Simulation summary

Calculations on Mg2InSbN4 (Pc) (temperature: 300) with Boltzmann equation in the hybrid HSE06 yield an average κ_L at 300 K (HSE06, BTE) of 39.13 W/(m·K), a κ_L along the lowest-κ_L direction (HSE06, 300 K) of 35.16 W/(m·K), a ratio of largest to smallest principal lattice thermal conductivity at 300 K from the phonon Boltzmann equation at the HSE06 level of 1.23, a phonon ⟨Γ/ω⟩ at 300 K (HSE06, BTE) of 0.43 % and an off-diagonal share of the lattice thermal conductivity at 300 K in an HSE06 BTE calculation of 0.27 %. With r2SCAN+rVV10, we obtain for GeSb3Te6 (P2_1/m, #11) a mean atomic volume of 32.9 A^3/atom. Calculations on Ge2Pt7Y (I4/mmm, #139) with DFT (PBEsol) yield a logarithmic average phonon frequency ω_log of 11.9 meV and an electron–phonon coupling constant times mean square phonon energy of 39 meV². Calculations on AgCsNpS3 (Cmcm, #63) with r2SCAN+rVV10 yield a ΔE_f of -1.47 eV/atom. With hybrid DFT (HSE06), we obtain for CaCl4Sn (C2/m, #12) a calculated min. direct gap of 4.12 eV, a ρ of 2.46 g/cm³ and an E_hull (compound itself excluded from the hull) of 28 meV per atom. With DFT-LDA, we obtain for Bi3In5 (I4/mcm, #140) a magnetic moment of 0.00 Bohr magnetons per atom. With DFT (r2SCAN), we obtain for Ba3O9W2 (R-3c, #167) a BTE-calculated LTC along the a axis at 300 K using r2SCAN of 1.32 W/(m·K), a κ_ph(300 K) parallel to b from the Peierls–Boltzmann equation at the r²SCAN level of 1.32 W/(m·K), a r2SCAN BTE lattice thermal conductivity along c at 300 K of 1.67 W/(m·K), a phonon mean-free-path at a normalised accumulated thermal conductivity of 0.5 at 300 K (Peierls–Boltzmann equation, r²SCAN) of 7.1 nm, a direction-averaged phonon thermal conductivity of the isotopically pure crystal at 300 K from the Boltzmann transport equation with r2SCAN of 1.44 W/(m·K) and a four-phonon scattering fraction for heat-carrying modes at 300 K from the Boltzmann transport equation with r2SCAN of 12.5 %. Calculations on Zn2OSe (I-42d) with DFT (r2SCAN) yield a BTE-calculated LTC along the a axis at 300 K using r2SCAN of 10.84 W/(m·K), a κ_ph(300 K) parallel to b from the Peierls–Boltzmann equation at the r²SCAN level of 10.84 W/(m·K), a r2SCAN BTE lattice thermal conductivity along c at 300 K of 12.28 W/(m·K), a phonon mean-free-path at a normalised accumulated thermal conductivity of 0.5 at 300 K (Peierls–Boltzmann equation, r²SCAN) of 93.9 nm, a direction-averaged phonon thermal conductivity of the isotopically pure crystal at 300 K from the Boltzmann transport equation with r2SCAN of 11.82 W/(m·K) and a four-phonon scattering fraction for heat-carrying modes at 300 K from the Boltzmann transport equation with r2SCAN of 9.7 %. Calculations on the N4WZn3 (0 1 0) surface (Pmn2_1, #31) with DFT (r2SCAN) yield an ionization energy of 5.57 eV. Calculations on Hf3N4 (Pnma) with r2SCAN+rVV10 yield a ΔE_f of -1.88 eV/atom. Calculations on ZrTaN (P4/nmm) with DFT (r2SCAN) yield an electrical resistivity due to phonon scattering at 300 K in the direction of highest conductivity, calculated with r²SCAN of 18.27 μΩ·cm. With r2SCAN+rVV10, we obtain for CaSrZn3 (Cmcm, #63) a ΔE_f of -0.22 eV/atom.